formula; symmetry; system; experiment; functional; remark; result
amorphous HfO2 surface bearing 6.7 OH groups per nm²; -; "MoO2Cl2 adsorbed on a full inhibitor layer of ethanol (bound by EtOH + OH* → C2H5O* + H2O; 5.9 per nm²), surface cell area 1.19 nm²"; -; rev-vdW-DF2//r2SCAN+rVV10; "not checked against measurements; one patch of a glass that a learned potential made"; energy of molecular adsorption, with negative values meaning bound -0.46 eV
an isolated pair of neutral He and Co atoms; -; lowest electronic state found, classical scattering by the repulsive part of the potential, by centre-of-mass energy; -; scalar-relativistic ωB97M-V; not checked against measurements; "diffusion cross section at 100 eV 1.13 Å²; diffusion cross section at 300 eV 0.549 Å²; diffusion cross section at 1000 eV 0.221 Å²; diffusion cross section at 3000 eV 0.0777 Å²"
fully strained Al0.25Ga0.75N on (0001) GaN; -; "N atom (bonded to 1 H at 1.00 Å, 1 Al at 1.91 Å and 2 Ga at 1.97 Å; bonded to the added H; 6.4 Å into the Al0.25Ga0.75N from the interface at the Ga face (0001) of GaN) at interstitial H (charge +1; 5.4 Å into the Al0.25Ga0.75N from the interface at the Ga face (0001) of GaN) in a stack"; -; HSE06 ΔSCF; "atoms' shifts narrowly missed their lab check; one small model of the interface; the alloy is an ordered stand-in"; N 1s chemical shift relative to the same atom in the absence of the defect 1.31 eV
α-cristobalite SiO2(101) with 4.9 OCH3 per nm²; -; recoil ejection of O(CH3) from the surface, 7.224 eV center-of-mass recoil of O(CH3) along the outward normal, with its O atom 1.83 Å below the highest atom and 1 O-Si bond to the substrate, cell area 1.63 nm², T = 0 K, one trajectory; -; r2SCAN molecular dynamics; -; O(CH3) restoring force (t = 177.69 fs) 0.03 eV/Å
rhombohedral ScF3; R-3c; -; ScF3 (Pm-3m): formation enthalpy -380 kcal/mol (298 K); RPBE//rev-vdW-DF2; "not checked against measurements; has imaginary modes"; E_form -3.87 eV atom⁻¹
gaseous AlO2; -; name: aluminium dioxide; -; PBE0-D3(BJ)//ωB97X-D3(BJ); not checked against measurements; "first vertical ionization energy 10.33 eV; VEA 3.82 eV; AEA 3.99 eV; vertical detachment energy of the anion 3.97 eV"
hexagonal La2O3; P-3m1; germanium substituting for lanthanum; -; DD-RSH-CAM; -; "dNN(Ge–O) at q = +1 1.75 Å; displacement of Ge from the lattice site in charge state +1 0.79 Å; dNN(Ge–O) at q = -1 1.93 Å; displacement of Ge from the lattice site in charge state -1 0.06 Å"
gaseous YCl2(SH)⁺; -; doublet, cation of: dichloro(sulfanyl)yttrium; -; ωB97X-D3(BJ); -; "length of the shortest bond between central Y and ligand Cl 2.357 Å; largest Y–Cl separation between centre and ligand 2.395 Å; internuclear separation R(Y–S) 2.702 Å; θ_Cl-Y-Cl 114 deg; minimum Cl-Y-S angle 73 deg; widest Cl–Y–S angle 103 deg"
GaAl7N8; Cm; Mg on Al's site, an ordered alloy, on the 2a site with 4 N neighbours at a mean 1.90 Å, with the pure elements as reservoirs; -; r2SCAN with HSE06 band edges; not checked against measurements; "formation energy (EF = Eg/2) 1.90 eV; lowest-formation-energy charge state at midgap -1 e"
isolated TiO2(100) slab of 8 cation layers cleaved from bulk anatase (I41/amd); -; 2 by 1 cell, each surface having taken up 10 H2O for every 72 Å²; -; one-shot HSE06 on r2SCAN+rVV10 orbitals and geometries; the same calculation in r2SCAN+rVV10 missed its lab check; "surface energy σ (mean of both faces, relative to the crystal and free H2O at 0 K) -0.72 J m-2; integral adsorption energy per H2O, starting from the uncovered film (negative for exothermic uptake) -0.634 eV"
amorphous InGaZnO4 cooled from the melt at 3 K/ps; -; O atom (bonded to 2 In, 1 Ga and 1 Zn at 1.87 to 2.29 Å), defect-free quenched configuration #8; -; DFT (r2SCAN); "such values missed their lab check; a learned potential made the glass"; "nuclear quadrupole coupling constant C_Q of ¹⁷O -2.11 MHz; ηQ 0.86"
Rh(111)-supported Ni5 cluster; -; most favorable adsorption geometry found, cluster unreacted with the surface; -; r2SCAN+rVV10; "this method missed its lab check; the slab's magnetism may be an artefact"; "binding energy per atom relative to isolated adatoms (positive = bound) 0.47 eV; adatom detachment energy (one atom, final state an isolated adatom) 0.82 eV; per-atom energy with the bulk metal as zero 0.61 eV; E_bind per atom, free-atom reference (positive = stable) 4.24 eV; fragmentation energy, N → 3 + 2 atoms, both fragments adsorbed 1.00 eV"